Calculated properties

According to r2SCAN, CaIrCuZn (space group R3m) has a volume of 19.5 Å³ per atom.

At the LDA level, Sn2GeSiO8 (space group C2/m) shows an electron effective mass of 0.26 electron masses.

According to HSE06, ZrTi2Ru3 (space group P4/mmm) (remark: doubtful: it includes the strain energy of another functional's geometry) has a formation energy of -0.93 eV per atom.

According to PBEsol, ordered In$_{0.5}$Al$_{0.5}$P$_{0.5}$Sb$_{0.5}$ (space group P222$_1$) has a formation energy of -0.18 eV per atom.

According to HSE06, ZrSiO4 (space group I41/amd) has a calculated band gap of 6.42 eV. Measurements on it find a band gap of 6.5 eV (body-centred tetragonal, approximate experimental value).

According to mBJ, ordered Cd$_{0.8}$Mg$_{0.2}$Te (space group I$\bar{4}$m2) has a calculated band gap of 1.97 eV.

At the evGW@r2SCAN level, BiSO$_3$F (space group P2$_1$/m) shows a calculated band gap of 5.84 eV.

At the PBEsol level, TiVSn$_2$O$_8$ (space group Immm) shows a formation energy of -2.21 eV per atom.

According to LDA, Zr$_4$TiZn (space group P4/mmm) has a volume of 19.1 Å³ per atom.

At the PET-OMat-S (machine-learned potential) level, Ni$_5$SnSb (space group P4/mmm) shows an elastic constant C44 of 72.38 GPa, a Poisson's ratio (Hill average) of 0.343, a longitudinal speed of sound in a polycrystal of 4.895 km/s, a transverse speed of sound in a polycrystal of 2.394 km/s and an elastic Debye temperature of 330.5 K.

At the r2SCAN level, NiAs-type AlAs (space group P6$_3$/mmc) (+2% uniaxial deformation along [0001], cell otherwise fixed) shows a mean distance to the nearest neighbour of 2.642 Å, a shortest distance from Al to its first shell of neighbours of 2.642 Å and a longest distance from Al to its first shell of neighbours of 2.642 Å.

At the r2SCAN+rVV10 level, ordered Fe$_3$Al$_{0.5}$Ga$_{0.5}$Ge$_2$ (space group Immm) shows a formation energy of -0.07 eV per atom.

According to HSE06+D3(BJ), NbS2F2 (space group P-1) has a lowest optical phonon at the zone centre (negative if imaginary) of 122.7 cm⁻¹.

At the r2SCAN level, Cd$_5$ZnS$_4$Se$_2$ (space group Pmm2) (remark: without LO-TO splitting) shows a highest zone-center phonon of 294 cm⁻¹.

At the HSE12s level, LaZrC (space group Pmmn) shows a calculated band gap of 0.00 eV.

At the PBEsol level, ordered Hf$_{0.5}$Ti$_{1.5}$GeC$_3$ (space group P3m1) (remark: doubtful) shows a static dielectric constant of 24.5.